| crystal | space group | system | functional | remark | result | measured |
|---|---|---|---|---|---|---|
| Li2TiSiO5 | P4/nmm | +1.5% biaxial strain in the (001) plane | r2SCAN meta-GGA | - | calculated direct band gap 4.055 eV | - |
| α-quartz SiO2 | P3121 | at 20 GPa | GGA-PBE | - | calculated band gap 6.58 eV | SiO2 (hexagonal, P3121) at ambient pressure: band gap = 8.9 eV (direct) |
| In3GaS4 | I422 | - | PET-OMAD-S (machine-learned potential) | - | ΔHf -0.41 eV/atom | - |
| tetragonal Sr2PbHf3O9 | P4/mmm, #123 | - | MACE-MPA-0 (machine-learned potential) | - | Hill shear modulus 93.01 GPa; Young's modulus E in the Hill approximation 235.3 GPa; elastic stiffness c11 327.4 GPa; elastic stiffness c12 88.48 GPa; elastic stiffness c13 86.38 GPa; elastic stiffness c33 323.4 GPa | - |
| tetragonal Pt6GaSb | P4/mmm, #123 | - | r2SCAN meta-GGA | - | N(E) within ~0.2 eV of EF 0.377 states/eV per atom | - |
| InBN2 | R3m | - | GGA-PBE | without LO-TO splitting | highest phonon wavenumber at q = 0 (without LO–TO splitting) 1137 cm⁻¹ | - |
| PbNbO3 | Pm-3m | - | r2SCAN meta-GGA | - | mean atomic volume 13.4 Å3/atom | - |
| cubic GaSi3 | Fm-3m, #225 | - | r2SCAN meta-GGA | doubtful | N(E) within ~0.2 eV of EF 0.447 states/eV per atom; average electron speed at the Fermi level 13.41 10⁵ m/s | - |
| orthorhombic Ag6CrO5 | Cmcm, #63 | - | r2SCAN meta-GGA | - | net spin moment 0.15 μB/atom | - |
| Rb2Te | P63/mmc | at 1.5 GPa | HSE06 hybrid DFT | - | calculated direct band gap 2.750 eV | - |
| cubic Sn2HfTiO6 | Fm-3m, #225 | - | GGA-PBEsol | - | calculated direct band gap 1.712 eV | - |
| hexagonal ordered Sn0.5Ge0.5 | P63mc, #186 | - | GGA-PBE | - | relative energy E_rel (reference: I-4m2 structure) -123.1 meV/atom | - |
| L12 Pd3Fe | - | biaxially strained by -2.4% in the (001) plane | GGA-PBE | - | mean atomic volume 14.4 Å3/atom | - |
| rhombohedral Na2Sn2O3 | R-3m, #166 | - | GGA-PBE | - | electron effective mass m* 0.31 m_0 | - |
| CdCl2 | Pnnm | on the lattice of CaCl2 | GGA-PBEsol | - | low-frequency dielectric constant 16.6 | - |
| cubic Ba2NdPaO6 | Fm-3m, #225 | - | MACE-MPA-0 (machine-learned potential) | - | Hill shear modulus 49.06 GPa; Young's modulus E in the Hill approximation 128.7 GPa; elastic stiffness c11 213.9 GPa; elastic stiffness c12 64.05 GPa; elastic stiffness c44 36.72 GPa; Hill-averaged Poisson ratio 0.312 | - |
| orthorhombic Cs2Te3 | Cmc21, #36 | - | MACE-MPA-0+D3(BJ) (machine-learned potential) | doubtful: it relaxed to a cell whose proportions differ from the given one's by over 8% | mean atomic volume 45.8 Å3/atom | - |
| trigonal LaYIn2O6 | P3m1, #156 | - | GGA-PBEsol | - | hole effective mass (harmonic mean over directions) 4.922 m_0 | - |
| orthorhombic LiCuZrS3 | Cmcm, #63 | biaxially strained by +2.25% in the (001) plane | GGA-PBE | - | calculated band gap 0.64 eV | - |
| cubic zinc selenide | - | biaxially strained by -0.5% in the (001) plane | GGA-PBEsol | doubtful | mean high-frequency relative permittivity 7.461; static refractive index n(0) averaged over directions 2.732 | unstrained ZnSe (F-43m): electronic permittivity = 6.1 (300 K), refractive index = 2.4 (mean value) |
| rhombohedral trinickel diselenide | - | - | DFT-LDA | - | wavenumber of the lowest-lying optical phonon at the Brillouin zone centre (negative if imaginary) 160.5 cm⁻¹ | - |
| trigonal Mg2ZnO3 | P-3m1, #164 | (0001) in-plane biaxial strain of +2%, no out-of-plane cell relaxation | HSE06@PBE | - | calculated band gap 4.97 eV | - |
| MgPd3 | Cmmm | -3.6% uniaxial strain along [001] | DFT-LDA | doubtful: the average over energy may be far from the value at the Fermi level itself, and can even change the other way | N(E) within ~0.2 eV of EF 0.750 states/eV per atom; average electron speed at the Fermi level 4.026 10⁵ m/s | - |
| PbBi2Te4 | - | two-dimensional crystal | GGA-PBEsol | - | ionisation energy 5.40 eV | - |